* VCrIr3Co3 [No. 187]: DFT (r2SCAN) (remark: doubtful) density of states within about 0.2 eV of the Fermi level 0.715 states/eV per atom, spin polarisation near the Fermi level -47.24 %, largest spin moment on one atom 2.712 μB